According to hybrid DFT (HSE06), Cr₆WSi (Pm3̄) (remark: without LO-TO splitting) has a top zone-centre optical mode of 384 1/cm.
According to DFT (r2SCAN), Ir₆Al₅Si (Cmmm) (remark: without LO-TO splitting) has a top zone-centre optical mode of 397 1/cm.
At the MACE-MPA-0 (machine-learned potential) level, PtNi2CuRu4 (P4mm) (remark: without LO-TO splitting) shows a top zone-centre optical mode of 227 1/cm.
According to SG4, TiTa₂C (Cmmm) (remark: without LO-TO splitting) has a top zone-centre optical mode of 807 1/cm.
According to DFT (r2SCAN), Sr₃Cd₂P₄ (C2/m) (remark: without LO-TO splitting) has a top zone-centre optical mode of 400 1/cm.
At the SevenNet-0 (machine-learned potential) level, InTlH₆ (Fm3̄m) (remark: without LO-TO splitting) shows a top zone-centre optical mode of 1964 1/cm.
According to DFT (r2SCAN), Ca2Zn4AlSi3 (C222) (remark: without LO-TO splitting) has a top zone-centre optical mode of 299 1/cm.
At the rVV10 level, Cs₂Sc₂Bi₂S (I4/mmm) (remark: without LO-TO splitting) shows a top zone-centre optical mode of 363 1/cm.